Calculated properties

## anatase TiO2 (space group I41/amd), F on O's site next to N on O's site, charge +1, spin 1/2, about Cs symmetry, nucleus: Ti with 4 O at 1.85 to 1.93 Å, 1 N at 2.00 Å and 1 F at 2.26 Å, 2.0 Å from the atom with the most spin
r²SCAN on HSE06 geometries results
remark: this charge is never the stable one
⁴⁷Ti quadrupolar coupling constant: 37.7 MHz
net unpaired spin inside the atomic Voronoi polyhedron: -0.024 electrons